DFT results

[revTPSS] InN (space group F-43m), (110) surface, 5.4 Å film (remark: doubtful: it includes the strain energy of another functional's geometry): surface energy = 1.4 J/m2
[DFT-PBE] orthorhombic ordered Ta0.5Nb0.5As0.5P0.5 (space group Imm2, #44), (1 0 0) face, film thickness 6.7 Å: work function = 4.7 eV
[DFT-PBEsol] rhombohedral ordered Sn0.5Ge0.25Si0.25 (space group R3m, #160), (11-20) face, 4.3 Å thick hydrogen-passivated film: ionization potential = 4.9 eV
[DFT-PBEsol] PtSSe, neutral Se vacancy in a sheet, 36-atom cell: height between the outermost atoms = 2.602 Å, mean outward shift of the defect site's first shell of neighbours = -0.045 Å, largest shift of a host atom = 0.134 Å
[DFT-PBE] IrSeTe (space group R3) (remark: doubtful): density of states within about 0.4 eV of the Fermi level = 0.653 states/eV per atom
[DFT-PBEsol] orthorhombic MgZn2O3 (space group Imm2, #44), neutral vacancy on the oxygen sublattice (site 1 of 3), in-plane biaxial strain of +1%, (100) orientation (pseudocubic {110}), 30-atom simulation cell, elemental phases as reference: formation energy = 3.9 eV
[DFT-PBE] trigonal ordered MgSn0.25Si0.75N2 (space group P3m1, #156) (remark: doubtful): hole mass (harmonic mean over directions) = 0.877 m_e
[DFT-PBE] orthorhombic Fe3Co (space group Cmmm, #65): density of states within about 0.2 eV of the Fermi level = 0.713 states/eV per atom, mean Fermi velocity = 3.610 10⁵ m/s, spin polarisation near the Fermi level = -16.86 %, largest spin moment on one atom = 2.518 μB